{"compound": "CGeSn14", "space_group": "F-43m, no. 216", "method": "PET-OMAD-S (machine-learned potential)", "volume per atom [Å³ per atom]": 31.0}
{"compound": "rutile NiF2", "space_group": "P42/mnm", "method": "PBEsol+U", "highest spin moment of any atom [μ_B]": 1.776, "experiment": "ordered moment = 2 μB (rutile, for Ni)"}